Calculated properties

Q: What does RPBE give for a single Ta adatom at a B step (with a triangular microfacet) of Pt(111) (remark: the same calculation in r2SCAN+rVV10 missed its lab check on barriers; the adatom is metastable, as it's lower once it enters or rearranges the surface)?
A: The hopping barrier on the upper terrace is 0.174 eV, the hopping barrier along the step's foot is 0.455 eV and the Ehrlich-Schwoebel barrier by a hop (descent saddle less terrace saddle) is 0.892 eV.